First-principles data

HSE06 ΔSCF on r²SCAN+rVV10 geometries gives a surface Hf atom (bonded to 5 O and F, and to O of the adsorbate; 3.3 Å below the adsorbate-free surface's top heavy atom) beside intact adsorbed acetylacetone (enol) on F/a-HfO₂ at 6.7 F atoms nm⁻² (coverage 0.84 per nm²) (remark: its lab check passed, but had no case like this; one small patch, and a learned potential made the glass; the surface is metastable, as it has a lower form; its calibration, in a metal, may not carry over; less sure for a transition metal in a compound) a core-level Hf 4f7/2 binding energy (from the vacuum level of the adsorbate-free surface, calibrated to one measured line) of 22.60 eV.